Calculated properties

bilayer of GaSe-type Ga2SSe (S-Ga-Ga-Se from the bottom) on H-MoTe2 in AbA CbbC stacking, stacking notation starts at the bottom, capitals mark anions, common in-plane lattice imposed on the layers | HSE06-D3(BJ) on r²SCAN+rVV10 geometries (remark: not checked against measurements; sensitive to the layer spacing, which this method didn't relax) | energy relative to AbA BaaB stacking 10.99 meV per unit cell